DFT results

MgHgTe2 (space group I-42d)
functional: r2SCAN+rVV10
ionisation energy of a hydrogen-like donor: 11.1 meV
donor Bohr radius: 50.7 Å
static dielectric constant for point-charge screening: 12.8

hcp cadmium(0001) slab (space group P6_3/mmc, hexagonal)
functional: r2SCAN+rVV10
work function: 3.98 eV
experiment: Cd (P63/mmc): work function = 4 eV (photoelectric)

AgInTeS (space group I2_12_12_1, orthorhombic)
functional: HSE06
calculated energy band gap: 1.20 eV

Co2SiO4 (space group Imma), neutral O vacancy
functional: r2SCAN+U
vacancy-induced change in total magnetic moment: 0.00 μ_B

HfNi4Au(110) slab (space group F-43m, cubic), spin-unpolarized
functional: r2SCAN
work function: 4.31 eV

ordered Ga0.5Al0.5Sb (space group I-42d, tetragonal)
functional: r2SCAN+rVV10
D_calc: 4.90 g/cc
energy relative to competing phases: 3 meV atom⁻¹
cohesive energy (E_coh): 3.31 eV atom⁻¹

SrAuIn3 (space group I4mm, tetragonal)
functional: r2SCAN
bulk modulus B: 55 GPa

PdSiS3 (space group C2/m), (10-1) surface
functional: r2SCAN+rVV10
surface energy: 0.18 J/m2